Calculated properties

Compound  Symmetry  Case  Method  Remark  Result
NbPd₇ (100) surface  I4/mmm  3.9 Å thick film  r2SCAN  -  surface energy 1.83 J/m²
PdAgO₂  P2/m  -  r2SCAN  -  energy of formation -0.44 eV per atom
ordered Mg₀.₂₅Zn₀.₇₅S₀.₂₅Se₀.₇₅ (010) surface  Cm  4.0 Å thick film  r2SCAN  -  electron affinity 2.99 eV
MgCd5S6  R3  Cu substituting for Cd (site 3 of 3), 1 in 20  HSE06  -  substitution energy 1.84 eV
Cu₂ZnSnSe₂Te₂  Fmm2  Cd_Cu, 1 out of 8  r2SCAN  -  density of states within about 0.4 eV of the Fermi level 0.189 states/eV per atom
palmierite-type Ba₃V₂O₈  -  Rh_V, 1 out of 4  vdW-DF  -  computed gap between filled and empty levels 0.957 eV
YCu₄P₂  P4₂/mnm  V_Y⁰, pure-element reservoirs, 28-atom supercell  PBEsol  -  defect formation energy 3.91 eV
La₂Ni₃Pd₃Au  Cm  -  MACE-MPA-0 (machine-learned potential)  -  energy of formation -0.53 eV per atom
BaSrMgIn  F-43m  (110) surface, 8.8 Å film  HSE06  -  work function 2.86 eV
CaAuSb  P63mc  (11-20) surface, 4.6 Å film  PBEsol  -  electron affinity 3.40 eV
Y4PdGa12  Im-3m  Sc substituting for Y, 25% Sc  LDA  -  density of states within about 0.4 eV of the Fermi level 0.259 states/eV per atom
CaY₂HfAs₄  P2/m  Bi_Ca, 1 out of 4  mBEEF  doubtful: it includes the strain energy of another functional's geometry  substitution energy 3.10 eV
TaPdZn₂ (110) surface  P4/mmm  10.1 Å thick film  r2SCAN  -  surface energy 1.89 J/m²
BiVO₄ (010) surface  Pbcn  5.9 Å thick film  MACE-MPA-0 (machine-learned potential)  -  surface energy 0.24 J/m²
ZrNbGa (100) surface  P4/nmm  7.6 Å thick film  HSE06  -  work function 3.60 eV
GeSe  R3̄m  2D slab, 1L nanosheet  PET-OMAD-S (machine-learned potential)  doubtful: it includes the strain energy of another functional's geometry  energy of formation -0.11 eV per atom
ordered Ta₀.₅Nb₁.₅Se₁.₅S₁.₅  Pm  -  WC  -  density of states within about 0.4 eV of the Fermi level 0.470 states/eV per atom
Cs2CeI5Br  Cm  -  r2SCAN  -  density 4.430 g/cm³; mean distance to the nearest neighbour 3.182 Å; lattice constant a 14.40 Å; lattice constant b 8.433 Å; lattice constant c 6.923 Å; β of the conventional cell 92.34 °
Y₄Co₄Ga (010) surface  C2/m  6.0 Å thick film  PBEsol  -  net moment 0.17 μB per atom
MgAlGaTe₄  C2  -  B3PW91  doubtful: it includes the strain energy of another functional's geometry  energy of mixing from MgGa2Te4 and MgAl2Te4 in the I-4 structure 1.582 meV/atom
GeTiO4  Pmmm  -  SevenNet-0 (machine-learned potential)  -  volume 10.3 Å³ per atom
Ce₂AuP₂O (110) surface  C2/m  3.9 Å thick film  MACE-MPA-0 (machine-learned potential)  -  surface energy 0.91 J/m²
AgMnBr₃  C2/m  V_Br⁰ (site 2 of 2), supercell of 30 atoms  DD-r²SCANH  -  computed widest gap near the Fermi level 2.067 eV; computed gap between filled and empty levels 1.270 eV; net spin moment of the cell 29 μB; largest spin moment on one atom 4.577 μB
HfTaS₂Se₂  C2/m  2D slab, 4-layer slab  HSE06+D3(BJ)  -  computed band gap 0.00 eV